m-Hf0.5Zr0.5O2 (space group P21/c) with substitutional Gd at 12.5% of cation sites and F at 6.25% of anion sites, zero external stress, random alloy modelled by one Hf14Zr14Gd4O60F4 SQS by r2SCAN+rVV10 => mean Bader charge of Gd 2.22 e, mean Bader charge of Hf 2.72 e, mean Bader charge of Zr 2.68 e, mean Bader charge of O -1.36 e, mean Bader charge of F -0.81 e